a model fitted to full electron-phonon transport (PBEsol, on bands fitted to HSE06's) predicts that Al2SbAs (P-4m2) has a maximum power factor S²σ with electrons as carriers of 16 μW/(cm K²).

a model fitted to full electron-phonon transport (PBEsol, on bands fitted to HSE06's, with spin-orbit coupling) predicts that Hg2CdZnS4 (I-42m, no. 121) has a maximum power factor S²σ with electrons as carriers of 5.1 μW/(cm K²).

a model fitted to full electron-phonon transport (PBEsol, on bands fitted to HSE06's) gives LiCd2InS4 (Cm, no. 8) a maximum power factor S²σ with electrons as carriers of 3.4 μW/(cm K²).